PET-OMAD-S (machine-learned potential) predicts that Zr4C3P in Pm-3m has an enthalpy of formation of -0.89 eV atom⁻¹.
r2SCAN+D3(BJ)-ATM predicts that sodium lithium tantalum oxide (NaLi2TaO4) in C2/m has an enthalpy of formation of -2.59 eV atom⁻¹.
rVV10 gives C3IN in P21/m an enthalpy of formation of 0.58 eV atom⁻¹.
DFT-r2SCAN gives GaAlSb2 in P21/m an enthalpy of formation of -0.13 eV atom⁻¹.